compound, space group, case, lab value, functional, remark, result
monoclinic BeMg₃Te₄, Cm, -1% uniaxial deformation along [010], -, LDA, -, calculated bandgap energy 2.11 eV
HgCl2, P3m1, -, "HgCl2 (orthorhombic, Pnma): formation enthalpy = -224.3 kJ/mol", HSE06, doubtful: it includes the strain energy of another functional's geometry, E_form -0.66 eV/atom